* A15 Cr3Si, Sb_Cr center, substitution level 1/24: r²SCAN a-axis lattice constant 4.524 Å, average nearest-neighbor distance at the 14-coordinate dopant site 2.695 Å, change in cell volume per atom 2.993 %
* Ir13AuRh2 in C2, two widely spaced dopants: r²SCAN (remark: doubtful) E(pair) − E(isolated defects) 0.056 eV
* La2NiTiO6 in R-3: r2SCAN+rVV10 (remark: not the ground state; doubtful: it includes the strain energy of another functional's geometry) enthalpy of formation -3.27 eV per atom
* LaAgSeTe in R-3m, Se_i^{×} center, vs. pure elements, 32 atoms/cell: DFT-LDA (remark: doubtful: it includes the strain energy of another functional's geometry) formation enthalpy -0.15 eV
* BaYAg2 in P4/mmm: GGA-PBEsol wavenumber of the lowest-lying optical phonon at the Brillouin zone centre (negative if imaginary) 56.95 cm⁻¹
* Mg2ZnNiO4 in Cmmm: DFT-LDA (remark: not the ground state) largest local spin magnetic moment μ_spin 1.482 μ_B
* Sr2Au3Al6 in P-62m, (10-10) face, thickness t = 13.7 Å: r²SCAN computed band gap 0.00 eV
* Mo6SnSe8 Chevrel phase, Mo_i^{×} center, supercell of 30 atoms: HSE (remark: doubtful: the average over energy may be far from the value at the Fermi level itself, and can even change the other way) density of states within about 0.4 eV of the Fermi energy 0.142 states/eV per atom
* Zr4InGeN2 in P-6m2, (11-20) face, thickness t = 8.1 Å: r2SCAN+SOC computed band gap 0.00 eV
* Ta4Nb5 in P-3m1, (10-10) face, thickness t = 16.1 Å: PET-OMat-S (machine-learned potential) specific surface energy 2.25 J/m²
* TiV3 in P4/nmm, (001) face, thickness t = 12.5 Å: HSE03 computed band gap 0.00 eV
* Nb3W4 in R3, W_Nb^{×} center, supercell of 35 atoms: GGA-PBEsol density of states within about 0.4 eV of the Fermi energy 0.536 states/eV per atom
* AgCuTl2Cl6 in I4/mmm, Tl_Cl^{×} center (site 1 of 2), vs. pure elements, 30 atoms/cell: r2SCAN+SOC (remark: doubtful: it includes the strain energy of another functional's geometry) formation enthalpy 0.26 eV
* Ta2MoS5Se, nanosheet: GGA-PBEsol (remark: doubtful) work function Φ 5.83 eV
* ordered Cd0.875Zn0.125Te in P3m1, V_Te^{×} center (site 3 of 8), supercell of 48 atoms: HSE mean outward relaxation of the nearest neighbours around the defect -0.492 Å, maximum displacement of a host atom from its unrelaxed position 0.995 Å
* Rh2In9 in P21/c, Pt_Rh center, substitution level 1/8: SOGGA (remark: doubtful: it includes the strain energy of another functional's geometry) substitution energy E_sub 0.06 eV
* TiNb3C2P2 in P3m1: DFT-LDA (remark: doubtful: it includes the strain energy of another functional's geometry) enthalpy of formation -0.99 eV per atom
* hexagonal YGaO3 in P63cm, Se_O center (site 3 of 4), substitution level 1/18: GW (G0W0 from r2SCAN) computed largest energy gap near the Fermi level 4.253 eV, computed E_LUMO − E_HOMO 4.253 eV
* CaMn2SnO6 in R3: TPSSh computed E_LUMO − E_HOMO 0.979 eV, largest local spin magnetic moment μ_spin 4.364 μ_B
* ordered InSe0.75S0.25 in Pm: PET-MAD-S 1.6+D3(BJ) (machine-learned potential) bulk modulus B0 30 GPa
* MoPd2 in R-3m, (10-11) face, thickness t = 11.9 Å: BLYP computed band gap 0.00 eV
* Ta2WGe3Si3 in C2: PET-MAD-S 1.6 (machine-learned potential) isotropic shear modulus μ (Hill approximation) 132.9 GPa, E_VRH 312.9 GPa, polycrystalline Poisson's ratio ν (Hill average) 0.178, polycrystalline longitudinal sound velocity 5.645 km s⁻¹, aggregate shear-wave velocity VS 3.534 km s⁻¹, θD from the mean sound velocity 473.0 K
* Cs2TlCl5 in I4mm, V_Tl^{×} center, supercell of 32 atoms: r²SCAN net spin magnetisation per cell 1 μ_B, largest local spin magnetic moment μ_spin 0.325 μ_B
* ordered HgSi0.5Ge0.5O3 in R-3: HSE mass per unit volume 9.878 g/cm3, average nearest-neighbor distance ⟨dNN⟩ 1.921 Å, a-axis lattice constant 5.198 Å, unit-cell parameter c 12.89 Å, Ge–neighbour distance averaged over the 6 closest atoms 1.931 Å, Si–neighbour distance averaged over the 6 closest atoms 1.830 Å